Calculated properties

[HSE06 with spin–orbit coupling] PtGeSe4 (space group C2/m): undoped carriers of each sign (600 K) = 9.6e+15 per cm³, undoped carriers of each sign (900 K) = 4.3e+17 per cm³
[HSE06 with spin–orbit coupling] orthorhombic GeS (space group Pnma): undoped carriers of each sign (900 K) = 4.9e+15 per cm³